Computed values

Compound, Space group, Case, Method, Remark, ΔE_f [eV]
intermetallic Ba2ScPd4Sn3, P-4m2, "Sc_Sn^0 center (5-fold site), 30 atoms per supercell, pure elements as reference", PET-OMat-S (machine-learned potential), -, 0.5
MgZn2O3 (magnesium zinc oxide), Amm2, "Mg_Zn^0 center (site 4 of 4), 24 atoms per supercell, pure elements as reference", LAK, doubtful: it includes the strain energy of another functional's geometry, -2.6
WMo2VTe8 (tungsten molybdenum vanadium telluride), P3m1, "v_Te^0 center (site 6 of 8), 36 atoms per supercell, pure elements as reference", r²SCAN+rVV10, -, 0.4
MgFeCr4O8 (magnesium iron chromium oxide), Imm2, "V_Cr^0 center (site 1 of 2), 28 atoms per supercell, pure elements as reference", r2SCAN, -, 4.3
In3Ga3AlSb7, Cm, "neutral Ga-on-Sb antisite (site 6 of 7), 42-atom cell, from the pure elements", PET-OMat-S+D3(BJ) (machine-learned potential), -, 1.0
intermetallic Ga8Al3, C2/m, "Ga_i^0 center, gallium-rich, 44 atoms/cell", HSE06, doubtful: it includes the strain energy of another functional's geometry, 1.1
intermetallic Ca2AgGa6Sn, P-4m2, "Ga_i^0 center, 30 atoms per supercell, pure elements as reference", HSE06, doubtful: it includes the strain energy of another functional's geometry, 2.8
Bi5S7 (bismuth sulfide), C2/m, "V_S^0 center (site 2 of 4), sulfur-rich, 36 atoms/cell", HSE06, doubtful: it includes the strain energy of another functional's geometry, 0.2
Mo2Se3Te, -, "neutral Se-on-Te antisite in a sheet, 36-atom cell, from the pure elements", vdW-DF2, doubtful: it includes the strain energy of another functional's geometry, -1.0
intermetallic PdZn3, I4/mmm, "V_Pd^0 center, zinc-rich, 36 atoms/cell", r2SCAN, -, 0.6
Pb4GeTe5, C2/m, "V_Te^0 center (site 2 of 3), 30 atoms per supercell, pure elements as reference", MS2, -, 2.1
Sn3Ge5SeTe7, P1, "neutral Sn vacancy (site 1 of 3), 32-atom cell, from the pure elements", r2SCAN, doubtful: it includes the strain energy of another functional's geometry, 0.1
intermetallic SrAl, Cmcm, "Al_Sr^0 center, aluminum-rich, 32 atoms/cell", optB88-vdW, doubtful: it includes the strain energy of another functional's geometry, -0.1
Pt4S2Se3Te3, Pm, "V_Se^0 center (site 1 of 3), 24 atoms per supercell, pure elements as reference", LDA, doubtful: it includes the strain energy of another functional's geometry, 1.9
Lu2AlNbO7 (lutetium aluminum niobium oxide), Cm, "V_O^0 center (site 4 of 5), 33 atoms per supercell, pure elements as reference", r2SCAN, -, 6.3
Ti2TaNbC4 (titanium tantalum niobium carbide), I4/mmm, "V_C^0 center (next to 1 Nb, 1 Ta and 4 Ti), 32 atoms per supercell, pure elements as reference", r²SCAN+SOC, -, 0.9
Fe5Ni6Si, C2/m, "neutral Ni vacancy (next to 7 Fe, 4 Ni and 1 Si), 24-atom cell, from the pure elements", BEEF-vdW, doubtful: it includes the strain energy of another functional's geometry, 1.6
Hf2NbC3 (hafnium niobium carbide), P-3m1, "V_Hf^0 center, 24 atoms per supercell, pure elements as reference", r2SCAN, -, 8.2
CaH2O2, P-3m1, "neutral Ca vacancy, 45-atom cell, from the pure elements", r2SCAN, doubtful: it includes the strain energy of another functional's geometry, 11.0
ZrPd2Si2 (zirconium palladium silicide), I4/mmm, "V_Zr^0 center, 25 atoms per supercell, pure elements as reference", AM05, doubtful: it includes the strain energy of another functional's geometry, 3.8
intermetallic Ca4ZnAl, P4/mmm, "Al_Zn^0 center, 24 atoms per supercell, pure elements as reference", PET-MAD-S 1.6 (machine-learned potential), -, 0.0
TiCu2Ge (titanium copper germanide), P4/mmm, "B_i^0 center, 32 atoms per supercell, pure elements as reference", PBEsol, -, 0.4
HfZrSnN (hafnium zirconium tin nitride), P-6m2, "Sn_Zr^0 center, 32 atoms per supercell, pure elements as reference", HSE06, doubtful: it includes the strain energy of another functional's geometry, 4.3
La5YAs6 (lanthanum yttrium arsenide), C2/m, "V_As^0 center (site 2 of 2), 36 atoms per supercell, pure elements as reference", HSE06, doubtful: it includes the strain energy of another functional's geometry, 3.5
intermetallic Be12Pd, I4/mmm, "H_i^0 center, beryllium-rich, 52 atoms/cell", r²SCAN+SOC, -, 1.2
potassium tetrafluoropalladate(II), P4/mmm, "V_K^0 center, 28 atoms per supercell, pure elements as reference", LDA, doubtful: it includes the strain energy of another functional's geometry, 4.9
intermetallic Zr2AgIn, I4/mmm, "V_Ag^0 center, 32 atoms per supercell, pure elements as reference", PBEsol, -, 1.9
Y8As3PS3, R-3m, "P_i^0 center, 30 atoms per supercell, pure elements as reference", PBEsol, -, -3.6
Sc5Si2Bi, Fmmm, "V_Bi^0 center, 32 atoms per supercell, pure elements as reference", r²SCAN+D3(BJ), -, 4.2
intermetallic Zr2TaRh, P4/mmm, "Rh_Zr^0 center, 32 atoms per supercell, pure elements as reference", HSE06, doubtful: it includes the strain energy of another functional's geometry, -0.2
intermetallic Ca8PdAu5, I-4, "Ca_i^0 center, 28 atoms per supercell, pure elements as reference", vdW-DF-C09, -, 0.9
Na2Nb2Se3S, P3m1, "H_i^0 center, 32 atoms per supercell, pure elements as reference", AM05, doubtful: it includes the strain energy of another functional's geometry, 0.5